First-principles data

formula & space group & system & theory & remark & result \\
\hline
rearranged form of bare C54-TiSi$_2$(001), after adsorbing 11.5 S per nm² & - & 1.57 nm² slab cell & r2SCAN+rVV10 & a rebuilt layer, which a real surface needn't reach & ⟨q$_{Bader}$⟩ before modification, lifted surface Si bonded to 4 added S -0.55 e; average Bader charge after modification on lifted surface Si bonded to 4 added S 2.68 e \\
amorphous phase of In-Ga-Zn-O with 3:1:1 cation stoichiometry & - & O atom (neighbours Ga at 1.81 Å (which has 4 O), Zn at 1.99 Å (4 O), In at 2.17 Å (5 O); 2.47 Å from the defect) at an O vacancy (charge +2; the missing O was bonded to 2 In, 1 Ga and 1 Zn; nearest metals Zn at 2.3 Å, In at 2.5 Å, In at 2.7 Å, Ga at 2.9 Å and In at 3.1 Å) & r2SCAN ΔSCF & not checked against measurements; a learned potential made the glass; without the cell's charged background, about 0.2 eV higher per unit of positive charge & core-electron binding energy shift ΔCEBE of O 1s from the O mean in the defect-free film 0.33 eV \\
monoclinic Ga$_2$O$_3$ & - & Li$_{Ga}$, charge +1, spin 3/2, on the Ga site with 4 O at a mean 1.84 Å, about Cs symmetry, nucleus: Ga with 6 O at 1.93 to 2.06 Å, 4.39 Å from the atom with the most spin, mean of 2 alike & HSE06 & the ground state is unsure & local spin population from Voronoi analysis -0.006 electrons; net s-electron spin within the atom's projector augmented-wave sphere -0.003 electrons; local p-channel spin population (PAW-sphere projection) -0.006 electrons \\
amorphous Zn2SiO4 & - & reaction Si-O + CH3OH → Si-OCH3 + H-O of one molecule with one Si-O bond, at one 1.65 Å bond picked as typical, with the attacked Si bonded to 4 O, and the leaving O to 1 Si and 2 Zn at angles of 90° and 161° to the bond, with the molecule beside it, before it reacts & r2SCAN+rVV10 & a learned potential made the glass; other bonds change too & partial charge of the attacked silicon from Bader analysis 3.22 e; QTAIM charge of the leaving O atom -1.47 e; Bader charge q of the O from the incoming molecule -1.23 e; q$_{Bader}$(transferred H) 0.66 e \\
amorphous Ga-Zn oxide (Ga:Zn = 2:1) & - & Ga atom (bonded to 5 O; 3.12 Å from the defect) at an O vacancy holding two H (charge 0; as two H on metals; the missing O was bonded to 2 Ga and 1 Zn; nearest metals Ga at 1.7 Å, Ga at 1.9 Å, Zn at 2.0 Å, Zn at 3.0 Å and Ga at 3.1 Å) & HSE06 on r2SCAN geometries & such values missed their lab check; a learned potential made the glass & ⁷¹Ga quadrupole coupling constant (C_Q) 20.6 MHz \\
unsupported 6-cation-layer HfO$_2$ (111) slab cleaved from the monoclinic P21/c phase & - & clean, 1 Si-for-Hf substitution per surface cell of 49 Å², dopants in the second cation layer & LDA on r2SCAN+rVV10 geometries & the same calculation in r2SCAN+rVV10 missed its lab check & energy change on moving Si from the middle of the film to this site (negative if favorable) -0.493 eV per Si \\
otherwise H-passivated (110) surface of Si & - & band of the Ge-Cl stretch of Cl bonded to Ge (one mode per cell) at the reacting site before the step Cl* + H* → HCl(g) (at two top atoms that face each other across a trough (Ge-Cl and Ge-H)), 1.3 nm² per periodic cell & r2SCAN+rVV10 & - & mean internuclear distance r of the bonds taking part in the stretch 2.205 angstrom; Cartesian IFC between the bonded atoms in the bond direction 10.5 eV/Å² \\
unpassivated MgO(100) surface & - & reaction AlMe3 → AlMe2* + Me* (dissociative adsorption), in-plane supercell area 1.41 nm² & r2SCAN+rVV10 & - & Al-O internuclear distance across the new bond in the optimized product structure 1.88 angstrom; C-Mg internuclear distance across the new bond in the optimized product structure 2.16 angstrom \\
the reaction BI3* → BI2* + I* on Mo(110) & - & - & harmonic transition-state theory on optB88-vdW//rev-vdW-DF2 & the same calculation in rev-vdW-DF2 missed its lab check on barriers; no saddle, as the path falls straight to the products; a reactant or product has no intact minimum; further bonds break past the saddle & log10(k$_f$/s⁻¹) at 200 °C 12.8; log10(k$_f$/s⁻¹) at 300 °C 12.8; log10(k$_f$/s⁻¹) at 400 °C 12.8; log10 of the reactive sticking probability at 300 °C 0.0 \\
hydroxylated monoclinic HfO2(001), with 7.6 bridging OH per nm² & - & F atom (bonded to Hf of the surface; F-surface Hf 1.99 Å) of reacted NF3 (split into NO (with O from the slab, on O) and 3 × F (on Hf)), coverage 0.95 per nm² & HSE06 ΔSCF on r2SCAN+rVV10 geometries & not checked against measurements; other products may be lower & ΔBE(F 1s) vs. F bonded to N in NF$_3$(g) -5.81 eV \\
clean α-Al$_2$O$_3$(0001) & - & B atom (bonded to 3 H, and to O of the surface) of intact adsorbed BH3, adsorption density 0.73 nm⁻² & r2SCAN on r2SCAN+rVV10 geometries & - & Q$_{Bader}$ of B (ground state) 1.90 e; Bader charge of B with the core hole (hole charge included) 0.31 e; Bader electrons gained by the adsorbate upon core-hole creation (overestimates the charge transfer) 0.46 \\
V_O near the nitrided SiO$_2$/polar-face 4H-SiC interface & - & 0.4 Å into the amorphous SiO2 from interface 1, the Si face, (0001), of 4H-SiC against nitrided SiO2, total charge +1, reaction: Si-H-Si → Si-Si + H on a nearby anion & r2SCAN + harmonic transition-state theory & one path at one site in one model; only H's modes are counted; no tunnelling; not checked against measurements & KIE (k$_H$/k$_D$) of the forward reaction at 125 °C 2.0; KIE (k$_H$/k$_D$) of the forward reaction at 400 °C 1.6; hydrogen-to-deuterium isotope effect on the backward reaction rate at 125 °C 4.9; hydrogen-to-deuterium isotope effect on the backward reaction rate at 400 °C 2.6 \\
HCOOH* → CHOH* + O* on Cp-precovered Rh(211) (1.7 Cp/nm²) & - & slab cell with a surface area of 1.78 nm² & harmonic transition-state theory on RPBE//rev-vdW-DF2 & the barrier may be too high, as the path starts above the reactants' lowest state; the search may have missed a lower arrangement of the layer & log10(k$_f$/s⁻¹) at 200 °C -3.1; log10(k$_f$/s⁻¹) at 300 °C -0.5; log10(k$_f$/s⁻¹) at 400 °C 1.4; log₁₀(k_−1/s⁻¹), reverse step, per site with θ = 1 for each reacting adsorbate, T = 300 °C -2.6 \\
bulk InAs (F-43m) in which 1.56% of the arsenic sites are occupied by nitrogen (impurity density 2.8×10²⁰ cm⁻³) & - & neutral dopants in a periodic supercell, lattice constants fixed at the undoped r2SCAN+rVV10 values, without SOC & LAK on r2SCAN geometries & not checked against measurements & energy of the lowest split conduction-band-edge level in the doped crystal relative to the undoped edge -0.223 eV; spectral weight carried by the lowest level arising from the conduction-band-edge splitting 81 %; ΔE$_C$ on doping, 2nd-lowest sublevel of the split edge 0.642 eV; spectral weight of the second-lowest level of the split conduction band edge 16 % \\
the gas-phase dissociation BH(tBu)2 → B(tBu)2 + H & - & - & CCSD(T)//ωB97X-D3(BJ) & not checked against measurements & bond cleavage energy at 0 K 4.38 eV \\
(V_S + H) complex near the h-BN/monolayer-MoS$_2$ interface & - & 1L-MoS$_2$ side of interface 1, defect-interface separation 1.5 Å & HISS & one site in one model; includes a wider rearrangement of the stack; the same calculation in HSE06 missed its lab check & Fermi level at the +1/0 charge-state crossover, relative to the monolayer MoS$_2$ VBM 0.66 eV; Fermi level at the 0/-1 charge-state crossover, relative to the monolayer MoS$_2$ VBM 1.30 eV \\
SiO2 & P3121 & (10-10) surface, α-quartz structure, 17.0 Å slab, relaxed in the 1×1 cell, a corrugated cut whose sides interlock by 1.15 Å, with O outermost on both sides, on one of the slab's two faces, for the O atom 1.16 Å below the outermost atom & r2SCAN & the slab may have begun to change phase, so it may depend on the thickness; may depend on the slab's thickness & outward displacement from the ideal bulk position -0.64 angstrom; lateral atomic relaxation from the bulk-truncated position 0.60 angstrom; net Bader charge -1.63 e; nearest O–Si separation 1.626 angstrom \\
alpha-quartz GeO2 & P3121 & P on Ge's site next to Y on Ge's site, charge +1, spin 1/2, about C1 symmetry, nucleus: Y with 6 O at 2.04 to 3.00 Å, part of the defect, 2.48 Å from the atom with the most spin & r2SCAN on HSE06 geometries & a lower, rearranged state exists & local spin population from Voronoi analysis -0.009 electrons \\
Al$_3$Ru$_2$ & I4/mmm & Ca diffusion via vacancies, substitutional on the Al site, paired with an Al vacancy, chemical potentials limited by the elemental phases or spontaneous vacancy formation, competing compounds neglected & optB86b-vdW on r2SCAN geometries & the same calculation in r2SCAN missed its lab check; an upper bound; diffusion in real samples may be far faster & E$_a$ for diffusion, equilibrium c$_v$, Ru-rich 2.85 eV; E$_a$ for diffusion, equilibrium c$_v$, Al-rich 3.96 eV \\
amorphous phase of In-Ga-Zn-O with 1:4:1 cation stoichiometry & - & Zn atom (with a share of the trapped electrons; neighbours O at 1.95, 1.98 and 2.02 Å; nearest metal In at 2.63 Å; 2.2 Å from the defect) at an O vacancy holding one H (charge -1; as H on metal; the missing O was bonded to 1 In, 1 Ga and 1 Zn; nearest metals Ga at 1.7 Å, In at 2.0 Å, Zn at 2.2 Å, Ga at 3.2 Å and Ga at 3.7 Å) & r2SCAN & such values missed their lab check; a learned potential made the glass; metals trap two of the electrons, and in HSE06 such forms are almost never as stable as charge +1; the sign means little, as η is near 1 & QCC C_Q for Zn-67 25.0 MHz; asymmetry η$_Q$ of the quadrupole coupling tensor 0.93 \\
α-AlF3(01-12) at its sixfold site & - & reaction Al* + 3 F* + 3 Htfac(g) → Al vacancy + Al(tfac)3(g) + 3 HF(g) (tfac = trifluoroacetylacetonate) at a top Al atom (originally bonded to 6 F), 1.92 nm² cell & rev-vdW-DF2//r2SCAN+rVV10 & r2SCAN+rVV10 missed its lab check on which materials etch & overall reaction energy, normalised to the number of atoms removed 3.79 eV \\
the gas-phase ligand exchange WH2(O)Cl2 + SiH4 → WH3(O)Cl + SiH3Cl & - & - & PBE0-D3(BJ)//ωB97X-D3(BJ) (ωB97X-V for some structures) & not checked against measurements & activation enthalpy ΔH‡ at 298 K for the singlet pathway from isolated reactants 63.1 kJ/mol \\
amorphous indium-gallium oxide (2:1 In:Ga) & - & O atom (bonded to 3 In; 3.76 Å from the defect) at an O vacancy (charge +2; the missing O was bonded to 2 In and 1 Ga; nearest metals Ga at 2.0 Å, In at 2.3 Å, In at 2.6 Å, Ga at 2.9 Å and Ga at 3.7 Å) & HSE06 on r2SCAN geometries & such values missed their lab check; a learned potential made the glass & C_Q(¹⁷O) 6.52 MHz \\
amorphous phase of In-Ga-Zn-O with 1:3:6 cation stoichiometry & - & Zn atom (bonded to 4 O; 3.27 Å from the defect) at an O vacancy holding one H (charge -1; as H on metal; the missing O was bonded to 1 Ga and 3 Zn; nearest metals Zn at 1.7 Å, Ga at 1.8 Å, Zn at 2.1 Å, Zn at 2.1 Å and Ga at 3.4 Å) & r2SCAN & not checked against measurements; a learned potential made the glass; it may ionize in a larger cell; metals trap two of the electrons, and in HSE06 such forms are almost never as stable as charge +1; without the cell's charged background, about 0.2 eV higher per unit of positive charge; with the core hole its sign may differ & initial-state Zn 1s core-level shift (CLS) from the mean Zn binding energy in the defect-free film -0.41 eV; initial-state Zn 1s core-level binding energy shift relative to the same atom in the defect-free structure -0.12 eV \\
AlRh & Pm$\bar{3}$m & Ni diffusion via vacancies, Rh-site substitutional–vacancy pair, vacancy also on the Rh site & r2SCAN & this method missed its lab check; an upper bound & E$_a$ for diffusion at constant c$_v$ 3.45 eV \\
gas-phase ligand exchange NbH3Cp2 + AlCl3 → NbH3CpCl + AlCpCl2 & - & - & PBE0-D3(BJ)//ωB97X-D3(BJ) & not checked against measurements & enthalpy of the singlet transition state for step 1 of 2 relative to the separated reactants at 298 K 63.9 kJ/mol \\
the gas-phase ligand exchange SiH2(CH3)(N(CH3)2) + AlH3 → SiH3N(CH3)2 + AlH2(CH3) & - & - & ωB97X-D3(BJ) & - & activation entropy at 298 K and 1 bar relative to the separated reactants on the singlet surface -165.7 J/(mol K); change in zero-point energy on going from the free reactants to the singlet transition state 16.4 kJ/mol \\
clean monoclinic ZrO$_2$(001) surface & - & etch step Cl2(g) → Cl (on 1 O and 2 Zr) + Cl (on 1 Zr) (Cl2 breaking its Cl-Cl bond), A$_{cell}$ = 1.07 nm² & rev-vdW-DF2//r2SCAN+rVV10 & not checked against measurements; the molecule's bond ends only stretched, and its full parting wasn't followed; the surface is metastable, as it has a lower form & E$_{rxn}$ (product minus isolated reactants) -0.92 eV \\
excess Ti atom in non-crystalline LaAlO$_3$ & - & midgap Fermi level & HSE06 on r2SCAN geometries & not checked against measurements; a learned potential made the glass & equilibrium charge state 4 e \\
C-type Y$_2$O$_3$ & - & N$_{O}$–Si$_{Y}$ complex, charge +3, spin 1/2, on the Y site with 6 O at a mean 2.28 Å, about C1 symmetry, nucleus: O with 3 Y at 2.17 to 2.19 Å, 2.99 Å from the atom with the most spin & r2SCAN on HSE06 geometries & - & ¹⁷O quadrupole coupling constant 1.12 MHz; local spin population from Voronoi analysis 0.029 electrons \\
fully NH-covered TiN(111), with NH on the N sites that continue the bulk lattice & - & Ti atom (in F3Ti; bonded to 3 F, and to N of the surface) of the adsorbed product of the step N-H* + TiF4 → N-TiF3* + HF, adsorption density 1.08 nm⁻² & RPBE ΔSCF on r2SCAN+rVV10 geometries & its lab check passed, but had no case like this; an idealized termination; the product may have lower forms; less sure for a transition metal in a compound & Ti 2p3/2 BE shift from the substrate signal 1.50 eV \\
amorphous Ga-Zn oxide (Ga:Zn = 1:2) & - & O atom (bonded to 2 Ga and 2 Zn; 3.92 Å from the defect) at an O vacancy holding one H (charge -1; as H on metal; the missing O was bonded to 4 Zn; nearest metals Zn at 1.7 Å, Zn at 2.0 Å, Zn at 2.3 Å, Zn at 2.7 Å and Zn at 3.3 Å) & r2SCAN & such values missed their lab check; a learned potential made the glass; it may ionize in a larger cell; metals trap two of the electrons, and in HSE06 such forms are almost never as stable as charge +1; includes a lasting rearrangement of the glass & C_Q(¹⁷O) -3.11 MHz; asymmetry η$_Q$ of the quadrupole coupling tensor 0.14 \\